DFT results

r2SCAN+U predicts that KMg4Mn6O15 [Im-3m] has a mean Bader basin volume V_Bader of K of 20.8 Å³, a mean Bader basin volume V_Bader of Mg of 4.6 Å³, a mean Bader basin volume V_Bader of Mn of 7.1 Å³ and a mean Bader basin volume V_Bader of O of 13.4 Å³.
r²SCAN gives La3In2Sn [P-3m1] a mean Bader basin volume V_Bader of La of 26.0 Å³, a mean Bader basin volume V_Bader of In of 34.7 Å³ and a mean Bader basin volume V_Bader of Sn of 38.5 Å³.
r²SCAN gives Ba2MoO5 [P1] a mean Bader basin volume V_Bader of Ba of 26.2 Å³, a mean Bader basin volume V_Bader of Mo of 10.7 Å³ and a mean Bader basin volume V_Bader of O of 18.0 Å³.
r²SCAN gives CaIr6Al12 [R-3m] a mean Bader basin volume V_Bader of Ca of 16.3 Å³, a mean Bader basin volume V_Bader of Ir of 35.5 Å³ and a mean Bader basin volume V_Bader of Al of 7.5 Å³.
r2SCAN+rVV10 predicts that LaPuNIBr2 [C2/m] has a mean Bader basin volume V_Bader of La of 21.6 Å³, a mean Bader basin volume V_Bader of Pu of 20.9 Å³, a mean Bader basin volume V_Bader of N of 17.1 Å³, a mean Bader basin volume V_Bader of I of 47.5 Å³ and a mean Bader basin volume V_Bader of Br of 33.2 Å³.
r2SCAN+U gives rhombohedral CoZrF6 [R-3] a mean Bader basin volume V_Bader of Co of 9.2 Å³, a mean Bader basin volume V_Bader of Zr of 9.9 Å³ and a mean Bader basin volume V_Bader of F of 16.1 Å³.
r²SCAN gives BaPd3Al5 [Cmcm] a mean Bader basin volume V_Bader of Ba of 26.7 Å³, a mean Bader basin volume V_Bader of Pd of 31.6 Å³ and a mean Bader basin volume V_Bader of Al of 10.6 Å³.
r²SCAN predicts that hexagonal HfB2 has a mean Bader basin volume V_Bader of Hf of 11.5 Å³ and a mean Bader basin volume V_Bader of B of 9.1 Å³.
r²SCAN predicts that ZrTa14Nb [Cmmm] has a mean Bader basin volume V_Bader of Zr of 14.8 Å³, a mean Bader basin volume V_Bader of Ta of 18.6 Å³ and a mean Bader basin volume V_Bader of Nb of 17.6 Å³.
r2SCAN+rVV10 predicts that GeIrS4 [C2/m] has a mean Bader basin volume V_Bader of Ge of 11.2 Å³, a mean Bader basin volume V_Bader of Ir of 15.0 Å³ and a mean Bader basin volume V_Bader of S of 21.9 Å³.
r²SCAN gives Ba2CePoO6 [R-3] a mean Bader basin volume V_Bader of Ba of 24.3 Å³, a mean Bader basin volume V_Bader of Ce of 15.4 Å³, a mean Bader basin volume V_Bader of Po of 15.2 Å³ and a mean Bader basin volume V_Bader of O of 15.2 Å³.
r2SCAN+rVV10 gives Cs4NpPu3Se8 [R-3m] a mean Bader basin volume V_Bader of Cs of 38.0 Å³, a mean Bader basin volume V_Bader of Np of 22.6 Å³, a mean Bader basin volume V_Bader of Pu of 22.2 Å³ and a mean Bader basin volume V_Bader of Se of 37.3 Å³.